First-principles data

* Ba1 Ga2 Ni2 (Fddd): r²SCAN mean atoms-in-molecules (AIM) charge on Ba 1.27 e, mean atoms-in-molecules (AIM) charge on Ni -0.51 e, mean atoms-in-molecules (AIM) charge on Ga -0.12 e
* Ag1 Er1 Te2 (P-42_1m): r2SCAN+rVV10 mean atoms-in-molecules (AIM) charge on Ag 0.12 e, mean atoms-in-molecules (AIM) charge on Er 1.79 e, mean atoms-in-molecules (AIM) charge on Te -0.95 e
* Fe2 La5 (C2/c): r²SCAN mean atoms-in-molecules (AIM) charge on La 0.63 e, mean atoms-in-molecules (AIM) charge on Fe -1.59 e
* Bi1 Ca2 Cl8 K1 (P2/m): r2SCAN+rVV10 mean atoms-in-molecules (AIM) charge on K 0.85 e, mean atoms-in-molecules (AIM) charge on Ca 1.61 e, mean atoms-in-molecules (AIM) charge on Bi 1.80 e, mean atoms-in-molecules (AIM) charge on Cl -0.73 e
* Sr2PtSbO6 (C2/m): r²SCAN mean atoms-in-molecules (AIM) charge on Sr 1.63 e, mean atoms-in-molecules (AIM) charge on Pt 1.14 e, mean atoms-in-molecules (AIM) charge on Sb 2.99 e, mean atoms-in-molecules (AIM) charge on O -1.23 e
* Fe1 Mo1 Ni1 Pt1 (I-4m2): r²SCAN mean atoms-in-molecules (AIM) charge on Mo 0.77 e, mean atoms-in-molecules (AIM) charge on Fe 0.40 e, mean atoms-in-molecules (AIM) charge on Ni -0.10 e, mean atoms-in-molecules (AIM) charge on Pt -1.08 e
* Al1 Ge1 Sr2 (P2_1/m): r²SCAN mean atoms-in-molecules (AIM) charge on Sr 1.31 e, mean atoms-in-molecules (AIM) charge on Al -0.39 e, mean atoms-in-molecules (AIM) charge on Ge -2.22 e
* Bi2 In1 Pd7 Te2 (I4/mmm): r²SCAN mean atoms-in-molecules (AIM) charge on Pd -0.27 e, mean atoms-in-molecules (AIM) charge on In 0.83 e, mean atoms-in-molecules (AIM) charge on Bi 0.48 e, mean atoms-in-molecules (AIM) charge on Te 0.05 e
* HfCo4Si2 (P42/mnm): r²SCAN mean atoms-in-molecules (AIM) charge on Hf 1.71 e, mean atoms-in-molecules (AIM) charge on Co -0.26 e, mean atoms-in-molecules (AIM) charge on Si -0.34 e
* Mo4 Ta1 W3 (Immm): r²SCAN mean atoms-in-molecules (AIM) charge on Ta 0.68 e, mean atoms-in-molecules (AIM) charge on W -0.23 e, mean atoms-in-molecules (AIM) charge on Mo 0.00 e
* Mo2 Se4 Tc1 (P-1): r²SCAN mean atoms-in-molecules (AIM) charge on Mo 0.99 e, mean atoms-in-molecules (AIM) charge on Tc 0.46 e, mean atoms-in-molecules (AIM) charge on Se -0.61 e
* BaNi4P2 (R-3m): r²SCAN mean atoms-in-molecules (AIM) charge on Ba 1.18 e, mean atoms-in-molecules (AIM) charge on Ni 0.06 e, mean atoms-in-molecules (AIM) charge on P -0.71 e